When a SnO (001)/cubic LaAlO3 (100) heterostructure is calculated with r²SCAN+rVV10 with HSE06 band edges, the band offset VBM(SnO) − VBM(LaAlO3) is 3.21 eV and the band offset CBM(SnO) − CBM(LaAlO3) is -1.41 eV.
When a NaCl (100)/MgAl2Se4 (0001) heterostructure is calculated with r²SCAN+rVV10 with HSE06 band edges, the band offset VBM(NaCl) − VBM(MgAl2Se4) is -2.23 eV and the band offset CBM(NaCl) − CBM(MgAl2Se4) is 2.50 eV.